DFT results

crystal, space group, system, functional, remark, result, observed
Sr8Zr2Ta19Fe19Co2Sb21S8, P3m1, -, r²SCAN, the magnetic order is undecided, abs((N_↑ − N_↓)/(N_↑ + N_↓)) at E_F 28 %, -
Li4 N2 O1, Immm, -, r²SCAN, -, net magnetization 0.00 μB per atom, -
N1 O3 Ta1 Ti1, P2₁, -, r²SCAN, -, volume 10.2 Å³/atom, -
As1 P1 Pt1 (210), P2₁3, -, r²SCAN, -, surface energy γ 1.68 J/m², -
B3 beryllium selenide, -, -, r²SCAN, -, heat of formation -0.94 eV atom⁻¹, -
RbSnBi intermetallic, C222₁, -, DD-r²SCANH with spin-orbit coupling, -, calculated bandgap 1.20 eV, -
CoFe2TcO6, R3, -, r²SCAN+U, -, maximum local moment m_max 3.88 μB; saturation magnetic polarisation J_s 0.45 T; energetic preference for ferromagnetism over the lowest-lying alternative ordering -205 meV per magnetic atom, -
Cu₃Au₂ intermetallic, I4/mmm, (103) slab, r²SCAN+rVV10, -, surface energy γ 1.63 J/m², Cu0.6Au0.4 (alloy): mean surface energy = 0.93 J/m² (1123 K)
La1 Ni1 O1 P1, P4/nmm, spin-orbit: if heavy, "phonons alone in r²SCAN, at 300 K", -, "phonon contribution to the electrical resistivity at room temperature at the r2SCAN level, with any spin-orbit coupling (SOC) correction included 59.17 micro-ohm cm; electron λ_mfp (300 K, r2SCAN, any SOC correction applied) 3.7 nm", -
hafnium niobium oxide HfNb₁₄O₃₃, P4̄m2, -, r²SCAN, -, net magnetization 0.00 μB per atom, -
strontium thorium vanadium oxide SrThV₂O₈, P2₁/c, -, r²SCAN+U, -, G-modulus 44 GPa; elastic modulus 115 GPa, -
rynersonite (calcium metatantalate), -, -, "r²SCAN with the gap of HSE06, with independent particles", -, imaginary refractive index k of the film at 365 nm 0.00; refractive index n of the film at 365 nm 2.22, -
Al2 N4 Si1 Zn1, I4̄2m, -, r²SCAN, -, ε_elec from r2SCAN 4.56, -
MoO3, Pbcn, -, HSE06, -, net magnetization 0.00 μB per atom, -
barium thorium indium phosphide BaThInP₃, Cmcm, -, HSE06, -, calculated lowest direct bandgap 1.41 eV, -
As1 Cd1 In3 Se4, R3m, -, r²SCAN+rVV10, -, ρ_calc 5.13 g/cc; E_hull (compound itself excluded from the hull) 23 meV/atom; energy of cohesion 3.18 eV atom⁻¹, -
chalcopyrite MgSnSb₂, -, -, HSE06+D3, -, volume 32.9 Å³/atom, -
Cu2NiSnO4, P2/m, -, r²SCAN+U, -, bulk elastic modulus 148 GPa, -
Ta₃Ru₂ intermetallic, R3̄m, -, PBEsol, -, volume 15.8 Å³/atom, -
magnesium beryllium telluride MgBe₃Te₄, P4̄3m, -, HSE06, -, calculated bandgap 2.82 eV, -
thallium copper oxide TlCu₃O₂, I4/mmm, -, r²SCAN+U, -, net magnetization 0.00 μB per atom, -
Br1 Cr1 Ga1 O4 V1, C2/m, -, r²SCAN+U, -, maximum local moment m_max 2.48 μB; saturation magnetic polarisation J_s 0.00 T; energetic preference for ferromagnetism over the lowest-lying alternative ordering -1 meV per magnetic atom, -
B1 magnesium oxide, -, temperature: 300, Boltzmann equation in the hybrid HSE06, -, "direction-averaged lattice thermal conductivity κ_lat at room temperature from the HSE06 phonon BTE 54.30 W/(m·K); smallest principal value of the lattice thermal conductivity tensor at room temperature (HSE06) 54.3 W/(m·K); max/min LTC anisotropy at room temperature (DFT-HSE06 + BTE) 1.00; average phonon linewidth-to-frequency ratio at room temperature from the Boltzmann transport equation with HSE06 0.80 %; relative coherence contribution to the lattice thermal conductivity at room temperature (BTE, HSE06) 0.43 %", thermal conductivity = 36 W/(m K) (cubic)
Ni2 O6 Se1 Zn1, R3̄, -, r²SCAN+U, -, net magnetization 0.00 μB per atom, -
Cu2MgTe2, P-3m1, -, r²SCAN+rVV10, -, G-modulus 24 GPa; elastic modulus 65 GPa, -
C1 S1 Y2, C2/m, -, HSE06, -, volume 20.3 Å³/atom, -
AlSiCN, P3m1, -, r²SCAN, -, bulk elastic modulus 217 GPa, -
palladium platinum sulfide PdPtS₂, Pmmm, temperature: 300, r²SCAN, -, κ_L along c at room temperature (r2SCAN-BTE) 41.31 W/(m·K), -
Al2 Cs4 Hg3 In2 Te12 Zn1, C2, -, Boltzmann equation in r²SCAN, -, "proportion of the phonon thermal conductivity due to interband tunnelling at room temperature in r2SCAN 48 %; κ_L,max/κ_L,min at room temperature (r2SCAN, BTE) 1.98; lowest principal lattice thermal conductivity at room temperature from the phonon Boltzmann equation with r2SCAN force constants 0.15 W/(m·K); average frequency-normalised phonon broadening at room temperature at the r2SCAN level 6.1 %; lattice thermal conductivity (κ_xx + κ_yy + κ_zz)/3 at room temperature (r2SCAN, BTE) 0.23 W/(m·K)", -
cadmium zinc tungsten nitride CdZn₂WN₄, Pmn2₁, -, r²SCAN, -, net magnetization 0.00 μB per atom, -
barium osmium silicide BaOs₂Si₂, Fddd, -, r²SCAN, -, ρ_calc 9.30 g/cc; E_hull (compound itself excluded from the hull) -122 meV/atom; energy of cohesion 6.07 eV atom⁻¹; DOS(E_F) 0.25 per eV per atom, -
potassium manganese iron oxide KMnFeO₄, P2₁/m, temperature: 300, Boltzmann equation in r²SCAN+U, without scattering by spins, "directionally averaged κ_L at room temperature (BTE, r2SCAN+U) 8.14 W/(m·K); lattice thermal conductivity κ_l along the lowest-conductivity direction, calculated with r²SCAN+U at room temperature 3.10 W/(m·K); lattice thermal conductivity anisotropy κ_max/κ_min at room temperature (r2SCAN+U) 3.8", -